BaSrScGaSnO3 (P4/nmm, no. 129) by DFT (r2SCAN) -> density ρ 5.46 g/cc, E_hull (compound itself excluded from the hull) 59 meV/atom, E_coh per atom 5.23 eV per atom, density of states at the Fermi energy 0.06 per eV per atom
MgFeIr (P4/nmm, no. 129) by DFT (r2SCAN) -> density ρ 9.99 g/cc, E_hull (compound itself excluded from the hull) 39 meV/atom, E_coh per atom 4.75 eV per atom, density of states at the Fermi energy 0.36 per eV per atom
EuBi17Sb6Se35Br (Pm, no. 6) by r2SCAN+rVV10 -> density ρ 6.84 g/cc, E_hull (compound itself excluded from the hull) 33 meV/atom, E_coh per atom 3.09 eV per atom
La2Pt6Si (R-3m, no. 166) by DFT (LDA) -> density ρ 15.24 g/cc, E_hull (compound itself excluded from the hull) -8 meV/atom, density of states at the Fermi energy 0.37 per eV per atom